1. interstitial O near the interface of Al2O3 on cation-terminated In0.5Ga0.5As(001), 6.0 Å into the In0.5Ga0.5As from interface 2, the lower cation-terminated (001) face of In0.5Ga0.5As against Al2O3, bonded to 1 As + 1 Ga + 1 In at charge +2, bonded to 2 Ga + 2 In at charge -2: HISS (remark: one site in one model; shallow levels aren't counted; its depth differs with its charge) stable charge with the Fermi level at the VBM of In0.5Ga0.5As 2 e, stable charge with the Fermi level at the CBM of In0.5Ga0.5As 0.00 e